Calculated properties

With r²SCAN, we obtain for L12 Zr3Al a total magnetic moment per atom of 0.00 μB/atom.
Calculations on the carbon interstitial in Cu2CdSnSe3S in Cm, #8 with r2SCAN, against HSE06's band edges yield a depth of the donor charge transition level from the CBM of 0.13 eV and a deepest defect level measured from the nearest band edge of 0.13 eV.
Calculations on the (110) face of Li2MgGeTe4 in I-4, #82 with the study of adsorption in HSE06 (starting from r2SCAN's structures) yield a ΔE_ads(CO) at the HSE06 level of -0.29 eV.
With HSEsol, we obtain for In5As3Se3 in Cm, #8 a formation energy per atom of -0.46 eV per atom.
With r²SCAN, we obtain for the (110) face of AgCuHgGeTe4 in I-4, #82 (remark: on (110), next to Cu, Hg and Te) an adsorption energy ΔE_ads of H2 dissociated into neighboring fragments, calculated with r2SCAN of 0.50 eV.
Calculations on the (201) face of Be8Sn8BiAs12P3 in C2, #5 with r²SCAN yield a surface energy per unit area of 0.84 J/m^2.
With r2SCAN+rVV10, we obtain for the (211) face of dry ice (carbon dioxide) a surface energy per unit area of 0.15 J/m^2.
With r2SCAN+D4, we obtain for BiSb3Te3 in R-3m, #166 an average volume per atom of 33.2 Å³ per atom.
With r2SCAN+rVV10, we obtain for Ac5Te7 in C2/m, #12 a formation energy per atom of -1.85 eV per atom.
With r²SCAN, we obtain for α-strontium metatantalate a surface oxygen vacancy formation energy of 6.77 eV.
With r2SCAN+rVV10, we obtain for AgSbSe3 in C2/m, #12 a calculated bandgap of 0.00 eV.
Calculations on the (10-11) face of MgRhBi2 in P-3m1, #164 with r²SCAN yield a surface energy per unit area of 0.73 J/m^2.
Calculations on the (2-1-12) face of Hf6CO in P-31c, #163 with r²SCAN yield a surface energy per unit area of 2.07 J/m^2.
Calculations on the magnesium interstitial in ordered Ge0.3125Si0.6875 in P1, #1 with r²SCAN (remark: may include the filling of a band) yield a binding energy of a single interstitial Mg atom of -2.40 eV and a voltage for inserting one magnesium atom of -1.20 V.
Calculations on YHgIn in P6_3mc, #186 with r²SCAN yield a total magnetic moment per atom of 0.00 μB/atom.
With r2SCAN+rVV10, averaged at 300 K, we obtain for Ba2MgZr3O9 in P4/mmm, #123 a mean hole effective mass mh* of 2.30 m_e.